Computed values

Q: What does r²SCAN+U give for Co3V2O8 (Cmce)?
A: The density is 4.69 g cm⁻³ and the energy relative to competing phases is -27 meV/atom.
When it is measured, the density is 4.7 g/cm³ (orthorhombic).

Q: What does r²SCAN give for the (103) surface of TaPt2 (Pnma)?
A: The work function φ is 4.90 eV.

Task: estimate the HSE06+D3 result for ClF2In (Cmcm, #63).
Answer: ΔEf -2.17 eV per atom

Q: What does r²SCAN give for pyrochlore O7V2Y2?
A: The shear modulus G is 95 GPa and the Young's modulus is 247 GPa.

Task: estimate the a learned potential, harmonic, on a structure that the potential relaxed and DFT didn't result for Ba4CaSbSi2 (I4/mcm, #140).
Answer: lowest Γ-point optical phonon frequency from a machine-learned potential (negative if imaginary) 21 cm⁻¹, highest zone-centre mode wavenumber from an ML force field neglecting LO/TO splitting 296 cm⁻¹, phonon ω_min over cell-doubling q (ML potential, < 0 if imaginary) -54 cm⁻¹, largest imaginary phonon frequency from a machine-learning potential (given as negative, 0 if none) -54 cm⁻¹ and highest phonon wavenumber calculated with a machine-learning force field 296 cm⁻¹

Task: estimate the r²SCAN+rVV10 result for AgK3Te (R3c, #161).
Answer: bulk modulus K 8 GPa

Task: estimate the DD-r²SCANH with spin-orbit coupling result for MoO6Sc2 (P321, #150).
Answer: calculated electronic band gap 4.13 eV

Q: What does r²SCAN give for Mo2N4Sc (Pnnm, #58)?
A: The shear modulus G is 144 GPa and the Young's modulus is 358 GPa.

Q: What does r²SCAN give for Al9Ir3Sc2 (C2/c, #15)?
A: The bulk modulus K is 145 GPa.

Task: estimate the r²SCAN result for a (0001)-oriented surface of Au5C4Ta6 (P63/mmc, #194) (remark: on (0001), next to Au).
Answer: r2SCAN activation energy for dissociation of adsorbed H2O 1.63 eV, r²SCAN barrier height Eb for dissociative chemisorption of gaseous H2O 1.30 eV, r²SCAN co-adsorption energy of adjacent H2O fragments 0.90 eV and transition-state energy ETS for dissociative adsorption of H2O (r²SCAN) 1.30 eV

Task: estimate the r²SCAN result for BNa3O3 (P63/m, #176).
Answer: shear modulus G 29 GPa and Young's modulus 75 GPa

Task: estimate the r²SCAN result for B6N6NaS6Ti12 (P-62m, #189).
Answer: cell volume per atom 12.5 A^3/atom